Computed values

- W substituting for Rh at the Σ3 (112)[1-10] symmetric tilt grain boundary in CsCl-type RhAl, one solute atom per 0.87 nm²: DFT-PBEsol (remark: not checked against measurements) solute segregation energy to the energetically preferred site from a substitutional site in bulk RhAl (negative if bound) -0.52 eV